DFT results

Mn2MoN (R3m) by DFT (LDA) (remark: doubtful: it includes the strain energy of another functional's geometry) => ΔE (vs. P6̄m2 phase) 46.45 meV/atom
HfZrN2 (P-6m2), started as P3m1 by PET-MAD-S 1.6 (machine-learned potential) => ΔE (vs. P6̄m2 phase) 0.00 meV/atom
SrAuBi (P4/nmm) by hybrid DFT (HSE06) (remark: doubtful: it includes the strain energy of another functional's geometry) => ΔE (vs. P6̄m2 phase) 75.94 meV/atom